DFT results

## Cd1 Pb2 Se6 Sn3 (No. 12)
PET-MAD-S 1.6 (machine-learned potential) results
GH: 19.84 GPa
aggregate Young's modulus Y (VRH): 50.88 GPa
Hill-averaged Poisson ratio: 0.283
vL (polycrystal): 3.108 km s⁻¹
vt (polycrystal): 1.711 km s⁻¹
Debye temperature derived from elastic moduli: 187.6 K